DFT results

Task: estimate the a mean-field microkinetic model on optB88-vdW//rev-vdW-DF2 (worse than guessing on published processes) result for thermal ALD of NiSi2 on Si-terminated NiSi2(111) using Ni(acac)2 followed by SiHCl3 and then H2 (doses: 10 Pa for 2 s then 100 Pa for 10 s then 100 Pa for 10 s, with 5 s purges, acac: acetylacetonate) (remark: this model missed its lab check; the model has no sink for the precursor's carbon, so any that stays limits growth; some by-products' volatility is assumed; saturation is unsure, as dense layers rebuild the surface; no growth of NiSi2, with solid SiO2 favoured; that may be false, as this functional puts deposition too far uphill; not yet steady).
Answer: net Ni growth per cycle (100 °C) 0.016 atoms/nm², net Si growth per cycle (100 °C) 0.00 atoms/nm², net Ni growth per cycle (200 °C) 0.00 atoms/nm², net Si growth per cycle (200 °C) -0.013 atoms/nm², net Ni growth per cycle (400 °C) 0.00 atoms/nm² and net Si growth per cycle (400 °C) 0.00 atoms/nm²